DFT results

| Formula | Symmetry | Case | Theory | Remark | Result |
|---|---|---|---|---|---|
| titanium molybdenum nitride (TiMoN2) | C2/m | neutral N-site vacancy (next to 2 Mo and 4 Ti), 32-atom cell | DFT-PBEsol | - | density of states within about 0.4 eV of the Fermi level 0.410 states/eV per atom |
| strontium titanium molybdenum oxide (Sr2TiMoO6) | I4/m | neutral native O interstitial, 30-atom cell | DFT (LDA) | doubtful: the average over energy may be far from the value at the Fermi level itself, and can even change the other way | density of states within about 0.4 eV of the Fermi level 0.273 states/eV per atom |
| NbW3Te4Se4 | - | isolated sheet | DFT-r2SCAN | - | density of states within about 0.4 eV of the Fermi level 0.527 states/eV per atom |
| Si4GeC3 | P-43m | - | BLYP | doubtful | density of states within about 0.4 eV of the Fermi level 0.097 states/eV per atom |
| calcium copper phosphide (CaCuP) | P6_3/mmc | - | DFT (LDA) | - | density of states within about 0.4 eV of the Fermi level 0.200 states/eV per atom |
| RuCoNi2Si8 | P4/mmm | neutral Co interstitial, 24-atom cell | DFT-PBE | - | density of states within about 0.4 eV of the Fermi level 0.305 states/eV per atom |
| Mo2Pt3Au3 intermetallic | P4mm | Zn substitutional on Au (next to 4 Au, 4 Mo and 4 Pt), 16.7% Zn | DFT-r2SCAN | - | density of states within about 0.4 eV of the Fermi level 1.373 states/eV per atom |
| TaWS2Se2 | P3m1 | P substitutional on S (next to 3 W), 25% P | r2SCAN+rVV10 | - | density of states within about 0.4 eV of the Fermi level 0.234 states/eV per atom |
| Si4Ge3C | P3m1 | - | GFN1-xTB (tight binding) | - | density of states within about 0.4 eV of the Fermi level 0.085 states/eV per atom |
| barium platinum silicide (BaPtSi3) | I4mm | K substitutional on Ba, 1 in 5 | DFT-PBEsol | - | density of states within about 0.4 eV of the Fermi level 0.322 states/eV per atom |
| CoNiSi4 | P4/mmm | neutral Si-on-Ni antisite, 24-atom cell | DFT-PBE | - | density of states within about 0.4 eV of the Fermi level 0.247 states/eV per atom |
| nickel palladium aluminum oxide (NiPdAl4O8) | F-43m | - | DFT-PBEsol | doubtful | density of states within about 0.4 eV of the Fermi level 0.429 states/eV per atom; largest spin moment on one atom 1.446 μB; energy of mixing from NiAl2O4 and PdAl2O4 in the Fd-3m structure 12.57 meV/atom |
| titanium molybdenum sulfide (TiMoS4) | P-6m2 | neutral S-on-Mo antisite, 24-atom cell | DFT (LDA) | - | density of states within about 0.4 eV of the Fermi level 0.387 states/eV per atom |
| Fe3Co2Ni intermetallic | P4/mmm | Pt substitutional on Fe (next to 4 Co, 6 Fe and 4 Ni), 16.7% Pt | WC | - | density of states within about 0.4 eV of the Fermi level 0.942 states/eV per atom; spin polarisation near the Fermi level -51.64 %; net spin moment of the cell 21.8 μB; largest spin moment on one atom 2.903 μB |
| Heusler TiRu2Al | Fm-3m | - | rev-vdW-DF2 | doubtful | density of states within about 0.4 eV of the Fermi level 0.734 states/eV per atom |
| Rb4FeSbCl12 | P4/mmm | neutral native Sb interstitial, 36-atom cell | DFT-PBEsol | - | density of states within about 0.4 eV of the Fermi level 0.168 states/eV per atom; spin polarisation near the Fermi level 12.48 %; net spin moment of the cell 9.534 μB; largest spin moment on one atom 3.861 μB |
| Au8Pd4InBi3 intermetallic | I4/mmm | - | DFT-PBEsol | - | density of states within about 0.4 eV of the Fermi level 0.409 states/eV per atom; energy of mixing from Au2PdIn and Au2PdBi in the P4/mmm structure 10.19 meV/atom |
| tungsten molybdenum chromium nitride (W2MoCrN4) | P-3m1 | - | DFT-PBE | doubtful | density of states within about 0.4 eV of the Fermi level 0.482 states/eV per atom |
| copper cadmium tin oxide (CuCdSn2O6) | R3 | - | r2SCAN+rVV10 | - | density of states within about 0.4 eV of the Fermi level 0.246 states/eV per atom; spin polarisation near the Fermi level -99.84 %; largest spin moment on one atom 0.673 μB |
| Pt5S2Se8 | P1 | - | GFN1-xTB (tight binding) | - | density of states within about 0.4 eV of the Fermi level 0.294 states/eV per atom |
| Fe2Pt3PdNi2 intermetallic | Cmmm | neutral Fe-on-Pd antisite, 32-atom cell | DFT-PBE | - | density of states within about 0.4 eV of the Fermi level 0.884 states/eV per atom; spin polarisation near the Fermi level -47.81 %; net spin moment of the cell 40.01 μB; largest spin moment on one atom 3.217 μB |
| Sr2ZrRuO6 | I4/m | N substituting for O (6-fold site), 16.7% N | BLYP | - | density of states within about 0.4 eV of the Fermi level 0.380 states/eV per atom; spin polarisation near the Fermi level 18.80 %; net spin moment of the cell 1.898 μB; largest spin moment on one atom 1.019 μB |
| iridium platinum oxide (IrPtO4) | Cmmm | F substitutional on O (next to 1 Ir and 2 Pt), 1 in 16 | DFT (LDA) | - | density of states within about 0.4 eV of the Fermi level 0.557 states/eV per atom |
| InTaS2Se2 | P2_1/c | As substitutional on S, 25% As | DFT-PBE | doubtful: the average over energy may be far from the value at the Fermi level itself, and can even change the other way | density of states within about 0.4 eV of the Fermi level 0.343 states/eV per atom |
| Sn3SbAs2 | Immm | - | DFT (LDA) | - | density of states within about 0.4 eV of the Fermi level 0.462 states/eV per atom; highest zone-centre vibration of the computed cell 154.2 cm⁻¹ |
| VNbAs2Cl2 | P2/m | - | DFT-r2SCAN | - | density of states within about 0.4 eV of the Fermi level 0.337 states/eV per atom; largest spin moment on one atom 1.875 μB |
| HfOs intermetallic | R-3m | under +2% of biaxial strain in the (111) plane | DFT-PBE | - | density of states within about 0.4 eV of the Fermi level 0.163 states/eV per atom |
| FeCoPd | P3m1 | - | DFT-PBE | - | density of states within about 0.4 eV of the Fermi level 1.146 states/eV per atom; spin polarisation near the Fermi level -61.02 %; largest spin moment on one atom 2.717 μB |
| ordered Zr0.5Ti0.5N | R-3m | neutral Zr-site vacancy, 32-atom cell | DFT-PBEsol | - | density of states within about 0.4 eV of the Fermi level 0.322 states/eV per atom |
| ordered Pt2Ge0.5Si0.5 | C2/m | Sb substitutional on Si, 1 in 4 | DFT-r2SCAN | - | density of states within about 0.4 eV of the Fermi level 0.259 states/eV per atom |
| HfNbSeSTe2 | - | Cl substituting for Se in a sheet, 1 in 6 | DFT-r2SCAN | - | density of states within about 0.4 eV of the Fermi level 0.348 states/eV per atom |
| Hf4CN2 | I-4m2 | O substituting for N (site 1 of 2), 1 in 10 | DFT-PBEsol | - | density of states within about 0.4 eV of the Fermi level 0.476 states/eV per atom |